[r2SCAN] intermetallic Sr2PdAg3 (space group Pmm2, #25): g(E_F) = 0.36 per eV per atom
[r2SCAN] intermetallic Ta3Mn8In (space group P3m1, #156): bulk resistivity times mean free path along the axis where the product is largest = 50.5 ×10⁻¹⁶ Ω m²
[r2SCAN] intermetallic Pd5CdAl4 (space group P4/mmm, #123): Pd 4d PDOS at E_F (states/eV/Pd atom) = 0.20, Cd 4d PDOS at E_F (states/eV/Cd atom) = 0.007, Al 3p PDOS at E_F (states/eV/Al atom) = 0.31
[r2SCAN] intermetallic SrLaZn2 (space group P4/mmm, #123): ε′(633 nm) = -6.9, imaginary relative permittivity (2nk) at 633 nm = 16